Computed values

isotropic Eliashberg theory in r2SCAN predicts that Ti4CuO2 (space group Cmcm, #63) has a T_c (iso. Eliashberg, r2SCAN) of 3.5 K.
isotropic Eliashberg theory in r2SCAN gives ErNiSn (space group Pnma, #62) a T_c (iso. Eliashberg, r2SCAN) of 0.2 K.